Simulation summary

When a lead-on-aluminum substitution in MoSi2-type Au₂Al (on 1 of 9 sublattice sites) is calculated with PBEsol, the density of states within about 0.4 eV of the Fermi level is 0.281 states/eV per atom.
We ran r2SCAN on In₄Au₈Bi₃Sb [Fmm2] and found that its volume is 24.0 Å³ per atom.
When a (100)-oriented surface of WPtNi₂ [I-4m2] (5.5 Å thick layer) is calculated with vdW-DF-C09, the work function is 4.78 eV.
We ran PBEsol on a neutral aluminum vacancy (6-fold site) in aluminum oxide [P6₃/mmc] (40-atom supercell, Al-rich conditions) and found that its formation energy is 11.47 eV.
We ran r²SCANh on a phosphorus-on-nitrogen substitution in ordered In₁.₅Ga₁.₅NAs₂ [Cm] (on 1 of 6 sublattice sites) (remark: doubtful) and found that its calculated gap between filled and empty levels is 0.140 eV.
We ran r²SCAN+SOC on Ir substituting for Ru in filled skutterudite LaRu4As12 [Im-3] (1 in 8) and found that its density of states within about 0.4 eV of the Fermi level is 0.367 states/eV per atom.
When neutral interstitial hydrogen in Ga₄BAs₃Sb₂ [R3m] (40-atom host supercell) is calculated with PBEsol, the calculated gap between filled and empty levels is 0.000 eV.
When MgAl₂Se₃S [Cm] is calculated with SCAN (remark: doubtful: it includes the strain energy of another functional's geometry), the formation energy is -1.20 eV per atom.